CsScCdBr6 in P312
functional: DFT (LDA)
lowest optical phonon at the zone centre (negative if imaginary): 27.09 cm⁻¹

MgPd2Ga in P4/mmm
functional: SevenNet-0 (machine-learned potential)
lowest optical phonon at the zone centre (negative if imaginary): 81.79 cm⁻¹

BaNi2Cd in R-3m, in the unit cell of BaRh2Cd
functional: hybrid DFT (HSE06)
lowest optical phonon at the zone centre (negative if imaginary): 44.71 cm⁻¹

cooperite (platinum(II) sulfide), biaxial ε∥ = -1.5%, (100) plane
functional: PET-MAD-S 1.6 (machine-learned potential)
lowest optical phonon at the zone centre (negative if imaginary): 103.8 cm⁻¹

InGaSe2 in P3m1, +1.5% shear strain between [11-20] and [0001]
functional: HSE06+D3
lowest optical phonon at the zone centre (negative if imaginary): 12.94 cm⁻¹

Ag2HgSnS4 in I-42m, [001] axis strained uniaxially by +0.5%
functional: MACE-MPA-0 (machine-learned potential)
lowest optical phonon at the zone centre (negative if imaginary): 31.41 cm⁻¹

CdSe in P42/mnm
functional: bond-order (force field)
lowest optical phonon at the zone centre (negative if imaginary): 23.16 cm⁻¹

fergusonite LaNbO4 in C2/c, -1.6% uniaxial strain along [001]
functional: DFT (PBEsol)
lowest optical phonon at the zone centre (negative if imaginary): 110.3 cm⁻¹
mean electronic relative permittivity: 4.954
long-wavelength refractive index (mean over directions): 2.226
experimental value: unstrained LaNbO4 (fergusonite, C2/c): refractive index 2.187 (single crystal, greatest principal value)

SbO in P-3m1
functional: r2SCAN+D3(BJ)
lowest optical phonon at the zone centre (negative if imaginary): -233.5 cm⁻¹

Sc3S2 in R-3m
functional: HSE12
lowest optical phonon at the zone centre (negative if imaginary): 145.5 cm⁻¹

tin disulfide in P2_1
functional: SevenNet-0 (machine-learned potential)
lowest optical phonon at the zone centre (negative if imaginary): 25.87 cm⁻¹

Li2CdI4 in I-42m
functional: DFT (PBEsol)
lowest optical phonon at the zone centre (negative if imaginary): 36.51 cm⁻¹
mean electronic relative permittivity: 3.838
long-wavelength refractive index (mean over directions): 1.959
birefringence (extraordinary less ordinary index): 0.006

MoTaSe4 in P-6m2
functional: BEEF-vdW
lowest optical phonon at the zone centre (negative if imaginary): 11.15 cm⁻¹

ScAgS2 in C2
functional: DFT (r2SCAN)
lowest optical phonon at the zone centre (negative if imaginary): 42.95 cm⁻¹
mean lattice thermal conductivity at 300 K: 1.320 W/(m K)
mean lattice thermal conductivity at 300 K with a single isotope of each element: 1.322 W/(m K)

ordered BaLaAgSe0.5S2.5 in Cm, in the unit cell of Sr2La2Ag2SeS5
functional: DFT (PBEsol)
lowest optical phonon at the zone centre (negative if imaginary): 35.78 cm⁻¹

w-aluminum nitride, [0001]–[11-20] shear strain: +2.25%
functional: DFT (r2SCAN)
lowest optical phonon at the zone centre (negative if imaginary): 249.3 cm⁻¹
mean electronic relative permittivity: 4.203
long-wavelength refractive index (mean over directions): 2.050
experimental value: unstrained AlN (P63mc): electronic permittivity 4.6, refractive index 2.2